Calculated properties

* methylated amorphous SiO2 with 2.8 Si-CH3/nm² and 1.4 OH/nm² (model of SiOCH), benzotriazole adsorbed, 1.45 nm² cell: transition-state theory on HSE06-D3(BJ)//r2SCAN+rVV10 (remark: not checked against measurements; one patch of a glass that a learned potential made; the slab may have a lower form) activation energy for molecular desorption from the Arrhenius equation at 250 °C 0.92 eV, 150 °C rate constant for desorption as the intact molecule, as log10(k/s⁻¹) 6.7, 250 °C rate constant for desorption as the intact molecule, as log10(k/s⁻¹) 8.8, 350 °C rate constant for desorption as the intact molecule, as log10(k/s⁻¹) 10.2, 450 °C rate constant for desorption as the intact molecule, as log10(k/s⁻¹) 11.2